DFT results

CuF3 (P6322), -1% biaxial strain in the (10-10) plane by PBEsol+DMFT → maximum long-time d-shell magnetic moment in the paramagnetic phase 1.786 μB, instantaneous d-shell moment (maximum over sites) 1.837 μB
orthorhombic Ti4SiCN2 (Pmm2) by PBEsol+DMFT → maximum long-time d-shell magnetic moment in the paramagnetic phase 0.099 μB, instantaneous d-shell moment (maximum over sites) 1.524 μB, quasi-particle mass in units of the bare band mass 1.174